Calculations on trigonal CdHgMgSe<sub>3</sub> in #156 with DFT (PBEsol) (remark: doubtful: the gap is so narrow that the bands may be inverted) yield an electron effective mass of 0.03 electron masses.